Calculated properties

With DD-RSH-CAM, we obtain for interstitial Zn in HfZrO4 (Cmmm) a nearest-neighbor Zn-O distance (charge state +2) of 1.92 Å, a nearest-neighbor Zn-O distance (charge state +1) of 1.91 Å and a nearest-neighbor Zn-O distance (charge state 0) of 1.91 Å.